Computed values

- monoclinic Hg2CdZnS3Se in No. 6: Stillinger-Weber (force field) bulk modulus 65 GPa
- monoclinic ZnCd2SeTe2 in No. 8: Stillinger-Weber (force field) lowest optical phonon at the zone centre (negative if imaginary) 69.30 cm⁻¹
- hexagonal W5Nb2C2N5 in No. 187, substitutional Zr impurity at the W site (site 1 of 3), 20% Zr doping: DFT-LDA density of states within about 0.4 eV of the Fermi level 0.296 states/eV per atom
- trigonal Ga2Co3Fe in No. 164: GGA-PBEsol elastic constant C13 118.5 GPa, elastic constant C33 388.0 GPa, elastic constant C44 76.66 GPa, largest spin moment on one atom 2.744 μB, Poisson's ratio (Hill average) 0.315
- tetragonal AlIn2PSb2 in No. 119: PET-OMat-S (machine-learned potential) shear modulus (Hill average) 24.32 GPa, Young's modulus (Hill average) 62.41 GPa, elastic constant C11 88.19 GPa, elastic constant C12 20.11 GPa, elastic constant C13 36.53 GPa, elastic constant C33 68.71 GPa
- tetragonal GaRh2V in No. 123, substitutional Au impurity at the Rh site, 1 out of 16: GGA-PBEsol density of states within about 0.4 eV of the Fermi level 0.632 states/eV per atom
- MnFe4Co3 in R-3m: GGA-PBEsol density of states within about 0.4 eV of the Fermi level 0.740 states/eV per atom, spin polarisation near the Fermi level 13.60 %, largest spin moment on one atom 2.682 μB
- TiNbZn2 in P4/mmm, neutral H interstitial, 32-atom cell: r²SCAN density of states within about 0.4 eV of the Fermi level 0.587 states/eV per atom
- rhombohedral Tl2ScRbI6 in No. 146, neutral Sc on the Tl site (site 2 of 2), 30-atom supercell: GGA-PBEsol net spin moment of the cell 2 μB, largest spin moment on one atom 0.609 μB
- monoclinic ordered Mg0.5Hg0.5S in No. 8: PET-OMAD-S (machine-learned potential) (remark: without LO-TO splitting) top optical phonon 340 cm⁻¹
- AuBa2P, (110) slab, around 8 Å in thickness, indices relative to the ordered structure's axes, outermost P exchanged for Bi: TASK ionization potential 2.69 eV
- hexagonal Ca3Sr3As4P2 in No. 189, neutral Sr vacancy defect, 36-atom supercell: HSE computed widest gap near the Fermi level 0.577 eV, computed gap between filled and empty levels 0.000 eV